A germanium interstitial (Ge_i) in TiSi (space group Pnma) was studied in r2SCAN (remark: not checked against measurements; it pushes an atom of Si off its site), where its heat of solution of Ge from bulk germanium equals 4.36 eV.
Nb on Mo's site in MoSi2 (space group I4/mmm) (rich limits set by the pure elements or spontaneous vacancies, ignoring other compounds) was studied in PBEsol on r2SCAN geometries (remark: not checked against measurements; may not be converged with the cell's size), where its heat of solution of bulk niobium at the Mo-rich limit equals 0.14 eV and its heat of solution of bulk niobium at the Si-rich limit equals -1.67 eV.
A bismuth-for-carbon substitution (BiC) in ZrC (space group Fm-3m) was studied in PBEsol on r2SCAN geometries (remark: not checked against measurements), where its defect formation energy of dissolved Bi, carbon chemical potential from diamond, Bi from its bulk equals 6.51 eV.
A chromium-for-silicon substitution (CrSi) in Pd2Si (space group P-62m) (energetically preferred site among the inequivalent ones) was studied in PBEsol on r2SCAN geometries (remark: not checked against measurements), where its solution energy of Cr relative to bulk Cr and bulk Si equals 2.98 eV.
an Li atom inserted into amorphous Ta50N32O18 (geometry-optimized from the largest cavities, site average) was studied in PBEsol on r2SCAN geometries (remark: not checked against measurements; a learned potential made the glass; the glass settled further at some sites), where its heat of solution relative to bulk Li equals -1.36 eV.
Within r2SCAN on r2SCAN+rVV10 geometries, one NH3 molecule in As2Se3 in the amorphous state (lowest-energy interstitial site of one cell, centre 2.76 Å from the nearest pristine host atom, shortest contact with the host N···As 2.42 Å) (remark: not checked against measurements; a learned potential made the glass) is found to have an incorporation energy E_inc (free-gas reference, negative means bound) of -0.56 eV.
A gallium-for-silicon substitution (GaSi) in CoSi2 (space group Fm-3m) was studied in RPBE on r2SCAN geometries (remark: not checked against measurements), where its solution energy of Ga relative to bulk Ga and bulk Si equals 0.71 eV.
Within r2SCAN, a manganese-for-nickel substitution (MnNi) in Ni2Si (space group Pnma) (energetically preferred site among the inequivalent ones) (remark: not checked against measurements) is found to have a solution energy of Mn relative to bulk Mn and bulk Ni of 0.52 eV.
Within PBEsol on r2SCAN geometries, a germanium-for-carbon substitution (GeC) in Mo2C (space group Pbcn) (element-rich limits at μi = μi(pure element) or where a vacancy formation energy reaches zero, other compounds neglected) (remark: not checked against measurements) is found to have a heat of solution of bulk germanium at the Mo-rich limit of 3.74 eV and a heat of solution of bulk germanium at the C-rich limit of 4.34 eV.
W on Si's site in ZrSi2 (space group Cmcm) (the lowest of the inequivalent sites, rich limits set by the pure elements or spontaneous vacancies, ignoring other compounds) was studied in RPBE on r2SCAN geometries (remark: not checked against measurements), where its heat of solution of bulk tungsten at the Zr-rich limit equals 1.46 eV and its heat of solution of bulk tungsten at the Si-rich limit equals 2.29 eV.
S trapped at a vacancy in Ta (space group P42/mnm) (the lowest of the inequivalent Ta sites, S next to 8 Ta, including the vacancy's formation, S taken from S2 gas) was studied in PBEsol on rescaled r2SCAN geometries (remark: not checked against measurements), where its E_sol (no ZPE) equals -1.61 eV and its impurity solution energy after r2SCAN zero-point correction equals -1.59 eV.
Within optB86b-vdW on r2SCAN geometries, a beryllium-for-nitrogen substitution (BeN) in Ta4N3 (space group I4/mmm) (vacancy-ordered rock-salt structure, lowest-energy inequivalent site) (remark: not checked against measurements) is found to have a heat of solution of beryllium (references: bulk Be, N2) of 3.86 eV.
Within optB86b-vdW on r2SCAN geometries, a cadmium-for-carbon substitution (CdC) in Ta2AlC (space group P63/mmc) (remark: not checked against measurements) is found to have a defect formation energy of dissolved Cd, carbon chemical potential from diamond, Cd from its bulk of 9.10 eV.
Within RPBE on rescaled r2SCAN geometries, the bound N–vacancy pair, with the vacancy on the C site, in Ta2C (space group P-3m1) (C vacancy creation plus N insertion beside 6 Ta, chemical potentials set by N2 gas and pure carbon) (remark: not checked against measurements) is found to have an E_sol (no ZPE) of -0.36 eV and an impurity solution energy after r2SCAN zero-point correction of -0.33 eV.
Within r2SCAN, Fe on Si's site in Ti5Si3 (space group P63/mcm) (remark: not checked against measurements) is found to have a solution energy of Fe relative to bulk Fe and bulk Si of 2.62 eV.
an Pt atom inserted into amorphous Zr41Si11N48 (geometry-optimized from the largest cavities, site average) was studied in RPBE on r2SCAN geometries (remark: not checked against measurements; a learned potential made the glass), where its heat of solution relative to bulk Pt equals -0.45 eV.
A vanadium-for-aluminum substitution in CuAl2 (space group I4/mcm) (element-rich limits at μi = μi(pure element) or where a vacancy formation energy reaches zero, other compounds neglected) was studied in RPBE on r2SCAN geometries (remark: not checked against measurements), where its heat of solution of bulk vanadium at the Cu-rich limit equals 0.39 eV and its heat of solution of bulk vanadium at the Al-rich limit equals 0.62 eV.
Within RPBE on r2SCAN geometries, an yttrium-for-silicon substitution (YSi) in NiSi2 (space group Fm-3m) (element-rich limits at μi = μi(pure element) or where a vacancy formation energy reaches zero, other compounds neglected) (remark: not checked against measurements) is found to have a heat of solution of bulk yttrium at the Ni-rich limit of 0.30 eV and a heat of solution of bulk yttrium at the Si-rich limit of 0.77 eV.
an In atom inserted into amorphous In2O3 (defect charge +3, EF at mid-gap, mean over cells (lowest-energy site in each)) was studied in r2SCAN (remark: not checked against measurements; a learned potential made the glass; the glass settled further in some cells), where its heat of solution relative to bulk In equals -4.00 eV and its solution energy (atomic In reference) equals -6.40 eV.
an Li atom inserted into amorphous TeO2 (defect charge +1, EF at mid-gap, mean over cells (lowest-energy site in each)) was studied in DD-PBE0 on r2SCAN geometries (remark: not checked against measurements; a learned potential made the glass), where its solution energy (atomic Li reference) equals -4.44 eV.
A platinum-for-molybdenum substitution (PtMo) in MoP (space group P-6m2) was studied in RPBE on r2SCAN geometries (remark: not checked against measurements), where its solution energy of Pt relative to bulk Pt and bulk Mo equals 2.01 eV.
Within r2SCAN, a chromium interstitial (Cr_i) in Mo2N (space group I41/amd) (remark: not checked against measurements; the host's order may not be its lowest; the perfect host can distort, which makes this less sure; the ideal crystal is unstable in this method) is found to have a heat of solution of Cr from bulk chromium of 4.54 eV.
Within r2SCAN+rVV10 on rescaled r2SCAN geometries, the bound B–vacancy pair, with the vacancy on the Zr site, in ZrN (space group Fm-3m) (B neighboring 3 N, incl. Zr vacancy formation, μ_B from B2H6 with H2 as product, μ_Zr from pure Zr) (remark: not checked against measurements) is found to have an E_sol (no ZPE) of 4.98 eV and an impurity solution energy after r2SCAN zero-point correction of 4.67 eV.
The bound N–vacancy pair, with the vacancy on the Si site, in Mo3Si (space group Pm-3n) (N-Mo coordination number 4, one Mo leaves its site to form the antisite Mo_Si, incl. vacancy formation, μ_N from N2(g), μ_Si from the pure element) was studied in RPBE on rescaled r2SCAN geometries (remark: not checked against measurements), where its E_sol (no ZPE) equals 3.97 eV and its impurity solution energy after r2SCAN zero-point correction equals 3.99 eV.
Within PBEsol on r2SCAN geometries, an added molybdenum atom in sp²-hybridized amorphous BN (defect charge +1, EF at mid-gap, mean over cells (lowest-energy site in each)) (remark: not checked against measurements; the glass is a bond-switching model; the glass settled further in some cells; this method may prefer other sites) is found to have a heat of solution relative to bulk Mo of 2.51 eV and a solution energy (atomic Mo reference) of -4.61 eV.
One Ar atom in ZrSiO4 in the amorphous state (lowest-energy interstitial site of one cell, centre 2.42 Å from the nearest pristine host atom, shortest contact with the host Ar···O 2.74 Å) was studied in r2SCAN+rVV10 (remark: not checked against measurements; a learned potential made the glass), where its incorporation energy E_inc (free-gas reference, negative means bound) equals 0.25 eV and its zero-point energy (ZPE) contribution to the energy of solution equals 0.03 eV.
Within r2SCAN, an Rh atom inserted into amorphous LaAlO3 (defect charge +1, EF at mid-gap, mean over cells (lowest-energy site in each)) (remark: not checked against measurements; a learned potential made the glass) is found to have a heat of solution relative to bulk Rh of 1.84 eV and a solution energy (atomic Rh reference) of -3.56 eV.
Within rev-vdW-DF2 on r2SCAN+rVV10 geometries, one Ne atom in SnO2 in the amorphous state (lowest-energy interstitial site of one cell, centre 2.38 Å from the nearest pristine host atom, shortest contact with the host Ne···O 2.49 Å) (remark: not checked against measurements; a learned potential made the glass) is found to have an incorporation energy E_inc (free-gas reference, negative means bound) of 0.33 eV.
Within DD-PBE0 on r2SCAN geometries, an extra Ni atom in amorphous SiO2 with one OH group per six Si (defect charge +1, EF at mid-gap, mean over cells (lowest-energy site in each)) (remark: not checked against measurements; the glass is a bond-switching model) is found to have a solution energy (atomic Ni reference) of -2.60 eV.
Within RPBE on r2SCAN geometries, interstitial Ir in Ti2N (space group P42/mnm) (remark: not checked against measurements; a lower, disordered structure isn't counted) is found to have a heat of solution of Ir from bulk iridium of 3.88 eV.
Si on Ru's site in RuTi (space group Pm-3m) (rich limits set by the pure elements or spontaneous vacancies, ignoring other compounds) was studied in RPBE on r2SCAN geometries (remark: not checked against measurements), where its heat of solution of bulk silicon at the Ru-rich limit equals 0.88 eV and its heat of solution of bulk silicon at the Ti-rich limit equals -0.60 eV.
A calcium-for-nickel substitution (CaNi) in NiSi (space group Pnma) (element-rich limits at μi = μi(pure element) or where a vacancy formation energy reaches zero, other compounds neglected) was studied in RPBE on r2SCAN geometries (remark: not checked against measurements), where its heat of solution of bulk calcium at the Ni-rich limit equals 4.04 eV and its heat of solution of bulk calcium at the Si-rich limit equals 3.11 eV.